At the LAK on r2SCAN geometries level, an In atom (bonded to 5 O at 2.05 to 2.39 Å) in InGaZnO₄ (amorphous, low density, 5.53 g/cm³) (pristine, quenched model 4) (remark: such values missed their lab check, which had only other elements; a learned potential made the glass) shows an indium-115 quadrupolar coupling C_Q of 222 MHz.
At the r2SCAN level, an In atom (bonded to 4 O; to 5 O without the defect; 2.16 Å from the defect) at an O vacancy holding two H (charge +2; as one H on metal and a hydroxyl; the missing O was bonded to 3 In and 1 Zn; nearest metals Zn at 2.1 Å, In at 2.1 Å, In at 2.2 Å, In at 2.7 Å and Zn at 2.8 Å) in amorphous indium-zinc oxide (1:3 In:Zn) (remark: such values missed their lab check, which had only other elements; a learned potential made the glass) shows an indium-115 quadrupolar coupling C_Q of -275 MHz and an asymmetry parameter η of the electric field gradient tensor of 0.46.
According to LAK on r2SCAN geometries, an In atom (bonded to 5 O; to 6 O without the defect; 2.46 Å from the defect) at an O vacancy (charge +2; the missing O was bonded to 3 In and 1 Ga; nearest metals Ga at 2.2 Å, In at 2.3 Å, In at 2.4 Å, In at 2.5 Å and Zn at 3.2 Å) in amorphous mixed oxide of indium, gallium and zinc in the atomic proportions 3:1:2 (remark: such values missed their lab check, which had only other elements; a learned potential made the glass) has an indium-115 quadrupolar coupling C_Q of -165 MHz.
At the HSE06 on r2SCAN geometries level, an In atom (bonded to 5 O; 3.90 Å from the defect) at an O vacancy holding one H (charge +1; as H on metal; the missing O was bonded to 4 In; nearest metals In at 2.1 Å, In at 2.2 Å, In at 2.6 Å, In at 3.0 Å and In at 3.5 Å) in amorphous indium-zinc oxide (2:1 In:Zn) (remark: such values missed their lab check, which had only other elements; a learned potential made the glass) shows an indium-115 quadrupolar coupling C_Q of -120 MHz.
According to HSE06 on r2SCAN geometries, an In atom (bonded to 6 O; 2.68 Å from the defect) at interstitial H (charge +1; as a hydroxyl; nearest metals In at 2.5 Å, In at 2.7 Å, Zn at 2.8 Å, In at 2.9 Å and In at 3.0 Å) in amorphous mixed oxide of indium, gallium and zinc in the atomic proportions 5:1:3 (remark: such values missed their lab check, which had only other elements; a learned potential made the glass) has an indium-115 quadrupolar coupling C_Q of 156 MHz.
At the r2SCAN level, an In atom (bonded to 6 O at 2.13 to 2.28 Å) in amorphous indium-gallium oxide (1:2 In:Ga) (pristine, quenched model 1) (remark: such values missed their lab check, which had only other elements; a learned potential made the glass) shows an indium-115 quadrupolar coupling C_Q of 99 MHz and an asymmetry parameter η of the electric field gradient tensor of 0.82.
According to LAK on r2SCAN geometries, an In atom (neighbours O at 1.99, 2.02, 2.12, 2.18 and 2.56 Å; nearest metal Zn at 3.20 Å; 2.36 Å from the defect) at an O vacancy (charge +2; the missing O was bonded to 1 In, 1 Ga and 2 Zn; nearest metals Zn at 2.1 Å, Zn at 2.1 Å, In at 2.4 Å, Ga at 2.6 Å and In at 3.0 Å) in amorphous mixed oxide of indium, gallium and zinc in the atomic proportions 2:1:3 (remark: such values missed their lab check, which had only other elements; a learned potential made the glass) has an indium-115 quadrupolar coupling C_Q of -432 MHz and an asymmetry parameter η of the electric field gradient tensor of 0.33.
At the LAK on r2SCAN geometries level, an In atom (bonded to 5 O and 1 H; to 6 O without the defect; 2.01 Å from the defect) at an O vacancy holding one H (charge -1; as H on metal; the missing O was bonded to 2 In and 2 Zn; nearest metals Zn at 2.0 Å, In at 2.3 Å, In at 2.4 Å, Ga at 2.5 Å and Zn at 2.6 Å) in amorphous In-Ga-Zn oxide (In:Ga:Zn = 3:1:1) (remark: such values missed their lab check, which had only other elements; a learned potential made the glass; it may ionize in a larger cell; metals trap two of the electrons, and in HSE06 such forms are almost never as stable as charge +1) shows an indium-115 quadrupolar coupling C_Q of 159 MHz.
According to HSE06 on r2SCAN geometries, an In atom (bonded to 6 O at 2.07 to 2.52 Å) in amorphous In-Ga oxide (In:Ga = 1:1) (defect-free, quenched sample 2) (remark: such values missed their lab check, which had only other elements; a learned potential made the glass) has an indium-115 quadrupolar coupling C_Q of 158 MHz.
According to HSE06 on r2SCAN geometries, an In atom (bonded to 5 O; 2.93 Å from the defect) at interstitial H (charge +1; as a hydroxyl; nearest metals Zn at 2.3 Å, In at 2.6 Å, In at 2.8 Å, In at 2.9 Å and Zn at 3.2 Å) in amorphous indium-zinc oxide (1:2 In:Zn) (remark: such values missed their lab check, which had only other elements; a learned potential made the glass) has an indium-115 quadrupolar coupling C_Q of -88 MHz.
At the r2SCAN level, an In atom (bonded to 6 O; 3.38 Å from the defect) at interstitial H (charge -1; as H on metal; nearest metals Zn at 1.6 Å, In at 1.8 Å, In at 3.2 Å, In at 3.4 Å and Ga at 3.5 Å) in amorphous mixed oxide of indium, gallium and zinc in the atomic proportions 2:1:1 (remark: such values missed their lab check, which had only other elements; a learned potential made the glass; usually not the lowest form at this charge; includes a lasting rearrangement of the glass; the sign means little, as η is near 1) shows an indium-115 quadrupolar coupling C_Q of 211 MHz and an asymmetry parameter η of the electric field gradient tensor of 0.90.
According to HSE06 on r2SCAN geometries, an In atom (bonded to 6 O at 2.10 to 2.30 Å) in amorphous In-Ga oxide (In:Ga = 3:1) (defect-free, quenched sample 2) (remark: such values missed their lab check, which had only other elements; a learned potential made the glass) has an indium-115 quadrupolar coupling C_Q of -176 MHz.